Calculated properties

1. CuGaTe4Cl4 (P2_1/c): r2SCAN r2SCAN gap without SOC 1.00 eV
2. Rb3SrPb2F9 (P-3m1): r2SCAN r2SCAN gap without SOC 4.19 eV